DFT results

When an O atom (neighbours Zn at 2.06 Å (which has 4 O), In at 2.11 Å (5 O), In at 2.12 Å (5 O), In at 2.40 Å (6 O); 3.09 Å from the defect) at an O vacancy (charge +1; the missing O was bonded to 3 In and 1 Zn; nearest metals In at 2.1 Å, Zn at 2.2 Å, In at 2.3 Å, In at 2.5 Å and Ga at 3.3 Å) in amorphous In-Ga-Zn oxide (In:Ga:Zn = 2:1:1) is calculated with HSE06 on r2SCAN geometries (remark: not checked against measurements; a learned potential made the glass; it may ionize in a larger cell; this form is never the stable one in HSE06), the isotropic hyperfine interaction constant of the ¹⁷O nucleus is -62.1 MHz, the principal value of A(¹⁷O) with the smallest magnitude is -54.5 MHz, the principal value of A(¹⁷O) with the second-largest magnitude is -54.8 MHz and the largest-magnitude principal component of the oxygen-17 hyperfine interaction is -76.8 MHz.
We ran PBE0-D3(BJ)/SMD//B3LYP-D4 on Ge–H cleavage of Ge(GeH₃)F₂-H by HF₂⁻ (germanium cluster model, aqueous) (microsolvated by 3 extra waters, 1 mol/L etchant, associative route, not the most favorable path found) (remark: this method missed its lab check; rough, as a constrained structure stands in for a saddle; ωB97M-V's barriers for Ge and SiGe are far above those from measured etch rates) and found that its Gibbs free energy barrier at 25 °C (largest rise from the reactants or any preceding minimum) is 117.9 kJ mol⁻¹.
When an O atom (bonded to 1 In and 3 Zn; 3.78 Å from the defect) at interstitial H (charge -1; as a hydroxyl; nearest metals Zn at 2.3 Å, In at 2.6 Å, Ga at 2.7 Å, In at 2.8 Å and Ga at 2.8 Å) in amorphous mixed oxide of indium, gallium and zinc in the atomic proportions 1:1:4 is calculated with LAK on r2SCAN geometries (remark: such values missed their lab check; a learned potential made the glass; it may ionize in a larger cell; metals trap two of the electrons, and in HSE06 such forms are almost never as stable as charge +1), the ¹⁷O NMR quadrupolar coupling parameter C_Q is 2.89 MHz.
We ran HSE06 on r2SCAN geometries on an O atom (bonded to 2 In and 1 Ga; to 3 In and 1 Ga without the defect; 3.41 Å from the defect) at interstitial H (charge -1; as a hydroxyl; nearest metals Zn at 2.4 Å, In at 2.6 Å, In at 2.6 Å, In at 3.0 Å and In at 3.0 Å) in amorphous mixed oxide of indium, gallium and zinc in the atomic proportions 4:2:3 (remark: such values missed their lab check; a learned potential made the glass; it may ionize in a larger cell; metals trap two of the electrons, and in HSE06 such forms are almost never as stable as charge +1; includes a lasting rearrangement of the glass) and found that its ¹⁷O NMR quadrupolar coupling parameter C_Q is 2.77 MHz.
When a free pair of neutral lithium and oxygen atoms (screened-to-unscreened ratio of the internuclear potential, for the lowest state found) is calculated with scalar-relativistic r2SCAN (remark: not checked against measurements), the V(r)/[Z₁Z₂e²/(4πε₀r)] at a separation of 0.6 Å is 0.0698, the V(r)/[Z₁Z₂e²/(4πε₀r)] at a separation of 0.7 Å is 0.0534, the V(r)/[Z₁Z₂e²/(4πε₀r)] at a separation of 0.8 Å is 0.0380, the V(r)/[Z₁Z₂e²/(4πε₀r)] at a separation of 0.9 Å is 0.0233, the V(r)/[Z₁Z₂e²/(4πε₀r)] at a separation of 1 Å is 0.0113 and the V(r)/[Z₁Z₂e²/(4πε₀r)] at a separation of 1.1 Å is 0.00216.
When the CH₂OH adsorbate on Ni(111) is calculated with r2SCAN+rVV10//rev-vdW-DF2 (remark: the same calculation in rev-vdW-DF2 missed its lab check), the formation energy referenced to gas-phase CH₄, H₂O and H₂ is 1.15 eV.
When a free pair of neutral sodium and copper atoms (for the lowest state found, signed by the polarity of the copper end) is calculated with scalar-relativistic r2SCAN, the dipole moment at R = 0.15 Å is -4.32 D, the dipole moment at R = 0.2 Å is -4.20 D, the dipole moment at R = 0.25 Å is -3.80 D, the dipole moment at R = 0.3 Å is 0.02 D, the dipole moment at R = 0.35 Å is 0.63 D and the dipole moment at R = 0.4 Å is 1.11 D.
When the gas-phase reaction Nb(OEt)5 + H2O → Nb(OH)(OEt)4 + EtOH is calculated with CCSD(T)//PBE0-D3(BJ) (remark: not checked against measurements), the ΔrH(298 K) is 14.4 kJ mol⁻¹.
When a pair made of N replacing O and Si replacing Ga (N_O–Si_Ga) in InGaZnO₄ (IGZO) [#10] (Ga and Zn ordered in rows, charge +1, spin 1/2, on the O site with 2 Ga and 2 Zn at a mean 2.03 Å, about C1 symmetry, nucleus: O with 1 Si at 1.69 Å and 3 In at 2.27 to 2.32 Å, 2.6 Å from the atom with the most spin) is calculated with PBEsol on HSE06 geometries, the isotropic ¹⁷O hyperfine constant A_iso is -6.26 MHz, the anisotropic ¹⁷O hyperfine coupling constant b (A∥ = a + 2b) is -8.16 MHz, the oxygen-17 quadrupole coupling constant (QCC) is -2.10 MHz and the Voronoi spin population of the atom is 0.048 electrons.
When gaseous HfEt⁺ (singlet, rearranged, cation of: ethylhafnium) is calculated with ωB97X-D3(BJ), the vibrational zero-point energy is 1.702 eV, the lowest harmonic vibrational frequency is 101 1/cm and the maximum harmonic vibrational wavenumber is 3184 1/cm.
We ran rev-vdW-DF2//r2SCAN+rVV10 on the reaction C6H15OSi* + H* → C6H16OSi at a full inhibitor layer of butyl(dimethylamino)dimethylsilane (bound by SiMe2(nBu)(NMe2) + H* → SiC6H15* + C2H7N; 2.1 per nm²) on amorphous SiO₂ film surface with an areal OH density of 4.1/nm² (slab cell with a surface area of 1.45 nm²) (remark: r2SCAN+rVV10 missed its lab check on layers' densities and losses; one patch of a glass that a learned potential made; the slab has a lower form) and found that its reaction energy ΔE, products in the adsorbed state is 1.82 eV, its energy change of reaction, with the gaseous product released from the surface is 2.71 eV and its byproduct desorption energy, E_des is 0.88 eV.
When the aqueous oxidation of the Si-H bond of Si(OSiH3)3-H (a cluster model of silicon's native oxide) by H2O2 with NH3 (3 additional explicit water molecules, 1 M preassociated etchant, stepwise oxidation) is calculated with r2SCAN-D4/SMD//B3LYP-D4 (remark: this method missed its lab check), the Gibbs energy change ΔG for forming the prereaction complex from the separated reactants at 25 °C is 35.3 kJ mol⁻¹, the ΔG_TS1 relative to the sum of the isolated reactants (Si–O bond making, T = 25 °C) is 59.7 kJ mol⁻¹, the ΔGIM relative to the sum of the isolated reactants (adduct intermediate, T = 25 °C) is 27.3 kJ mol⁻¹, the G(TS2) − G(separated reactants) at 25 °C (TS2: H–O formation, Si–H and O–O cleavage) is 39.6 kJ mol⁻¹ and the ΔG of the product complex vs. separated reactants (25 °C) is -438.8 kJ mol⁻¹.
When the gas-phase dissociative electron attachment e⁻ + GaMe2(GeH3) → GaMe(GeH3) + CH3⁻ is calculated with CCSD(T)//ωB97X-D3(BJ) (remark: not checked against measurements), the thermodynamic threshold energy at 0 K is 3.12 eV.
When a substrate-free ZrO₂ film 6 cation layers thick, cut parallel to the (001) plane of the monoclinic P21/c crystal (2 NH₃ adsorbed on each surface per 27 Å² cell) is calculated with r2SCAN on r2SCAN+rVV10 geometries (remark: not checked against measurements), the specific surface energy (mean of both faces, relative to the crystal and free NH3 at 0 K) is 0.41 J/m^2, the formation energy relative to monoclinic P21/c bulk and gas-phase NH₃ at 0 K is 115.0 meV per cation and the ΔE per adsorbed NH₃ with respect to the clean film (negative when adsorption is favored) is -0.979 eV.
We ran PBEsol (partly with r2SCAN force constants) + T-matrix on Ni replacing Si (Ni_Si) in 3C-silicon carbide [#216] (charge state -1, 3 unpaired electrons) (remark: not checked against measurements; the defect's scattering is probably a little low; a weak resonance can come from the cell's size; leaves out scattering by the defect's spin or reorientation; from a small supercell, whose images affect the defect strongly) and found that its phonon-scattering resonance frequency f_res is 5.6 THz.
When the reaction AcOH → C2H3O2* + H* (by C-H scission; AcOH = acetic acid) on clean molybdenum (110) surface (slab cell with a surface area of 1.12 nm²) is calculated with RPBE//r2SCAN+rVV10 (remark: not checked against measurements), the reaction energy with the products still adsorbed and the surface annealed, referenced to the separated reactants is -0.67 eV.
When an O atom (bonded to 2 In and 1 Ga at 1.83 to 2.15 Å) in amorphous mixed oxide of indium, gallium and zinc in the atomic proportions 5:1:3 (undefected host, quenched structure no. 3) is calculated with LAK on r2SCAN geometries (remark: such values missed their lab check; a learned potential made the glass), the ¹⁷O NMR quadrupolar coupling parameter C_Q is 3.77 MHz.
We ran B2GP-PLYP-D3(BJ)//ωB97X-D3(BJ) on the gas-phase dissociation ZrCpCl3 → ZrCpCl2 + Cl (remark: not checked against measurements) and found that its ΔE_diss(0 K) is 4.79 eV.
When interstitial Ti inside the layer in free-standing monolayer 1T-PtSe2 is calculated with rev-vdW-DF2 (remark: such values missed their lab check), the transition level ε(0/-1) measured from the VBM is 1.53 eV, the transition level ε(0/-1) measured down from the CBM is -0.22 eV and the (0/-1) transition level referenced to vacuum is -4.33 eV.
When Sb replacing C (Sb_C) in B₄C (boron carbide) [#8] (Wyckoff 2a site, 6-fold coordinated by B, mean neighbour distance 1.74 Å) is calculated with G₀W₀@r2SCAN + r2SCAN relaxation energies (remark: the host's gap may be too narrow; not converged with the cell's size; not checked against measurements), the transition level ε(+1/-1) measured from the VBM is 2.99 eV.
We ran rev-vdW-DF2 on C-substituted Pd(100) (one host atom replaced in the top layer) (C moves off-site on relaxation) and found that its perpendicular height of carbon measured from the outermost atoms of the clean surface is 0.07 Å, its C displacement from the ideal lattice site is 2.17 Å, its shortest C–Pd distance is 1.91 Å, its net Bader charge of C is -0.24 e and its largest host-lattice atomic displacement u_max is 0.22 Å.
We ran r2SCAN+rVV10 on Si(100)-(2×1) with one OH and one H on each dimer, all OH on the same side of the dimer row, after replacing 3.4 OH per nm² by Cl (A = 1.18 nm² per surface cell) (remark: from a provisional projection) and found that its average Cl–Si ICOHP of added Cl bonded to 1 Si is -7.07 eV and its avg. Cl-Si bond order from ICOBI, added Cl on 1 Si is 0.89.
When the second intermediate in the aqueous cleavage of the P-F bond of [PH(O)2-F]⁻ by acid hydrolysis with H3O⁺ (3 further explicit waters, etchant at 1 mol/L, associative path; at this point: adduct) is calculated with ωB97M-V/SMD//B3LYP-D4, the Wiberg index of the scissile P–F bond to the leaving group is 0.44, the IAO atomic charge at the P centre is 1.99 e and the charge of the departing F atom in the intrinsic atomic orbital basis is -0.65 e.
We ran r2SCAN+rVV10 on a 3-atom Mo cluster on β-Si3N4(10-10) with 4.5 NH2 and 4.5 NH per nm² (lowest heaped or upright form) (remark: may include a change of the surface itself) and found that its shortest Mo-Mo internuclear distance in the cluster is 2.16 Å, its min. distance to a surface nitrogen atom is 2.27 Å, its qB(cluster) is 0.13 e, its ms of the cluster (Hirshfeld, net) is 1.5 μB and its cluster adhesion energy referenced to the unrelaxed gas-phase cluster in its supported shape (positive means bound) is 3.13 eV.
When the I2 stacking fault on (0001) in InN (indium nitride) [#186] (3% out-of-plane compression, with work against the resulting constant stress counted in the energy) is calculated with HSE06 on r2SCAN geometries (remark: not checked against measurements), the fault energy per unit area is 140 mJ/m².
We ran G₀W₀@r2SCAN + r2SCAN relaxation energies on interstitial Cl (Clᵢ) in AlAs (aluminum arsenide) (remark: a lower state may be missing; not converged with the cell's size; not checked against measurements) and found that its transition level ε(+1/-1) measured from the VBM is 1.19 eV.
When Ru on Ge's site in rutile GeO2 [P42/mnm] (in its lowest form at each charge) is calculated with DD-r2SCAN (remark: the supercell may bias an open shell's anisotropy; not checked against measurements), the linear strain dependence of the formation energy under in-plane biaxial tension on (001), defect charge -1, Fermi level pinned at the valence band edge is -90 meV/% and the linear coefficient of E_f(ε) for uniaxial stress in the [100] direction, ε > 0 in tension, charge state -1, εF at the VBM is -24 meV/%.
We ran ωB97X-D3(BJ) on the product complex of the gas-phase ligand exchange Rh(acac)(cod) + AlH3 → RhH(cod) + AlH2(acac) (singlet; acac: acetylacetonate, cod: 1,5-cyclooctadiene) and found that its distance between the Al and O atoms that become bonded in the reaction is 1.87 Å and its aluminum-oxygen bond order from Mayer analysis for the bond that the reaction forms is 1.35.
When Br replacing Se (Br_Se) in wurtzite cadmium selenide [#186] is calculated with r2SCAN+rVV10 with HSE06 band edges (remark: this method missed its lab check), the most positive stable charge state is 1 e and the lowest stable charge state q is 0.00 e.
When a rearranged, initially bare monoclinic HfO₂(001) surface at an adsorbed HCl coverage of 11.4 nm⁻² (A = 1.05 nm² per surface cell) is calculated with r2SCAN+rVV10 (remark: a rebuilt layer, which a real surface needn't reach), the initial mean Bader charge on lifted surface O with 2 bonds to added H is -1.25 e, the average Bader atomic charge after the modification, for lifted surface O bonded to 2 of the added H is -1.26 e, the mean interatomic distance r(O–Hf) in the unmodified structure for back bonds that remain intact when surface O binds 2 added H and is lifted is 1.923 Å and the mean intact O–Hf back-bond length after modification for a raised surface O atom bound to 2 added H is 2.203 Å.
When a free pair of neutral boron and bromine atoms (lowest-energy electronic state found) is calculated with scalar-relativistic r2SCAN, the ΔE from the lowest to the next-lowest electronic configuration found at R = 0.4 Å is 0.36 eV, the ΔE from the lowest to the next-lowest electronic configuration found at R = 0.45 Å is 0.34 eV, the ΔE from the lowest to the next-lowest electronic configuration found at R = 0.5 Å is 0.24 eV, the ΔE from the lowest to the next-lowest electronic configuration found at R = 0.6 Å is 0.29 eV, the ΔE from the lowest to the next-lowest electronic configuration found at R = 0.7 Å is 0.27 eV and the ΔE from the lowest to the next-lowest electronic configuration found at R = 0.8 Å is 0.61 eV.
We ran r2SCAN+rVV10 on a top Sn atom (originally bonded to 6 F) carrying 1 acac (the surface has 1 F fewer) on SnF₄(001) surface (A = 1.65 nm² per surface cell) and found that its Bader charge q of the tin atom is 2.79 e, its net Bader charge of all ligands is -0.47 e, its Sn atom outward displacement is 0.28 Å, its shortest surface bond of the Sn atom is 2.11 Å and its number of bonds still linking the Sn atom to the surface is 4.